Calculated properties

[r²SCAN] Pr2WC2 (P42/mnm): formation energy per atom = -0.25 eV per atom